Formula  Case  Theory  Remark  Result
amorphous TiO2 with 4.1 OH per nm²  reaction HfCl4 → HfCl3* + Cl*, 1.46 nm² cell  r2SCAN+rVV10  one patch of a glass that a learned potential made  Bader charge of the reacting O atom at the transition state -1.26 e; Bader charge of the reacting Ti atom at the transition state 2.31 e; Bader charge of the reacting Hf atom at the transition state 2.55 e; Bader charge of the reacting Cl atom at the transition state -0.62 e
a-Ta₂O₅ with a surface OH coverage of 4.7 per nm²  reaction O-H* + HfCl4 → O-HfCl3* + HCl at a full inhibitor layer of (dimethylamino)trimethylsilane (bound by SiMe3(NMe2) + H* → SiC3H9* + C2H7N; 3.9 per nm²), less one molecule per cell,, 1.27 nm² of surface per supercell  r2SCAN+rVV10  one patch of a glass that a learned potential made; the slab has a lower form  Bader charge of the reacting O atom at the transition state -1.27 e; Bader charge of the reacting H atom at the transition state 0.41 e; Bader charge of the reacting Hf atom at the transition state 2.48 e; Bader charge of the reacting Cl atom at the transition state -0.40 e